CeN (space group Fm-3m) | DFT-LDA | magnetization M 0.00 μB/atom
IrSbTe(110) slab (space group P2_13) | DFT (r2SCAN) | γ_surf 1.36 J m-2
Ge3Te2Se (space group P-3m1) | r²SCAN+rVV10 | density ρ 6.21 g/cm3 | E_compound − E_competing phases 64 meV atom⁻¹ | E_coh 3.38 eV atom⁻¹
ZrPbO4 (space group I4_1/a) | an optimally tuned hybrid with spin-orbit coupling | calculated energy band gap 3.09 eV
yttrium dioxymonocyanamide (space group P6_3/mmc) | DFT (r2SCAN) | calculated energy band gap 4.35 eV
CdSnGeAsP (space group I41md) | hybrid DFT (HSE06) | calculated energy band gap 0.00 eV
Mn6RhPt (space group P4/mmm), (113) surface | DFT (r2SCAN) | γ_surf 1.83 J m-2
Heusler FeCo2Ge | PBEsol+DMFT at 600 K with a fixed double counting | relative DMFT spectral weight of the magnetic ions at the poorer gap edge (taken as 0 for no gap or a gap set by a wide band) 0.00 % | DMFT average long-lived local moment per Fe atom 2.57 Bohr magnetons